First-principles data

r2SCAN on HSE06 geometries run on aluminum nitride, gallium-for-aluminum substitution paired with a germanium-for-aluminum substitution, charge 0, spin 1/2, about Cs symmetry, nucleus: Al with 4 N at 1.86 to 1.90 Å, 3.16 Å from the atom with the most spin, mean of 2 alike (remark: this charge is never the stable one; rough, as it's sensitive to the k-mesh; the isotropic part lacks core polarization) finished: isotropic ²⁷Al hyperfine coupling a = 13.8 MHz, axial ²⁷Al hyperfine coupling b (A∥ = a + 2b) = 1.37 MHz
PBEsol on HSE06 geometries run on alpha-aluminum oxide, zinc-for-aluminum substitution paired with the aluminum vacancy, charge -1, spin 3/2, about C1 symmetry, nucleus: Al with 6 O at 1.82 to 2.00 Å, 3.71 Å from the atom with the most spin, mean of 2 alike (remark: the ground state is unsure; the isotropic part lacks core polarization) finished: isotropic ²⁷Al hyperfine coupling a = -6.00 MHz, axial ²⁷Al hyperfine coupling b (A∥ = a + 2b) = 0.33 MHz